formula; symmetry; method; remark; ΔEf [eV per atom]
Al2AgLiTe4; #121; DFT (LDA); doubtful: it includes the strain energy of another functional's geometry; -0.46
RuPtAl2; P4/mmm; DFT (r2SCAN); -; -1.01
SnMgLi2Se4; #10; hybrid DFT (HSE06); -; -1.00
ordered In0.25Al0.75Sb0.5As0.5; #156; DFT (r2SCAN); -; -0.34
ordered Mg0.4Hg0.2Zn0.4Se; #160; DFT (LDA); -; -0.77
Ba3ZrSn2O9; P-3m1; DFT (PBEsol); -; -2.68
ordered Mg0.4Zn0.6S; #44; DFT (PBEsol); -; -1.06
Mo4W2TaTi; #123; DFT (r2SCAN); -; -0.14
ordered Ga1.5Al0.5O3; #148; hybrid DFT (HSE06); -; -2.20
LiNaO; P4/nmm; SevenNet-l3i5+D3(BJ) (machine-learned potential); -; -1.32
InTaF6; R-3m; DFT (PBEsol); -; -2.89
TiCo2Ni; P4/mmm; r²SCAN-L; -; -0.31
Tl3OI; #221; DFT (LDA); -; -0.51
Pb7S2Se3Te2; #160; hybrid DFT (HSE06); -; -0.38
InGa3BBi5; #160; r²SCAN+SOC; -; 0.25
Al2CuAgSe4; #121; hybrid DFT (HSE06); -; -0.76